## beta-Si3N4, Ir at the Si position (Ir_Si), charge -1, spin 1, about Cs symmetry, nucleus: Si with 4 N at 1.66 to 1.75 Å, 3.06 Å from the atom with the most spin, mean of 2 alike
PBEsol on HSE06 geometries results
remark: the ground state is unsure
net spin on the atom (in its Voronoi cell): 0.020 electrons

## cubic TaN in Fm-3m, freestanding 2.92-nm-thick (111)-oriented thin film, 23-layer slab, Ta-terminated on both sides
r2SCAN meta-GGA results
density of states at the Fermi level: 0.373 states/(eV atom)

## TiN(001)/a-ZrO2/TiN(001) (+5.2 O/nm²), Zr atom (bonded to 6 O at 2.08 to 2.25 Å and 1 N at 2.72 Å; 1.9 Å from the defect's centre; 2.7 Å into the amorphous ZrO2 from the electrode's outer plane) at an O vacancy (2.0 Å into the amorphous ZrO2 from the electrode's outer plane) in a stack
r2SCAN meta-GGA results
remark: one small model of the interface; includes a wider rearrangement of the stack; atoms move off their sites; the defect has rebonded away from its first site
Bader charge of Zr (ground state): 2.65 e
gain of electrons on the atom with a core hole (in the bands within about 1 eV of the Fermi level): 0.50

## subsurface interstitial S under the Si/Ti-terminated Ti5Si3(0001) surface, 2.1 S atoms/nm², most stable site up to 2.15 Å deep
RPBE on rescaled rev-vdW-DF2 geometries results
remark: the same calculation in rev-vdW-DF2 missed its lab check on pure metals
absorption energy (S taken from gaseous H2S minus H2, negative if exothermic): -2.19 eV
energy relative to S on the surface: 0.49 eV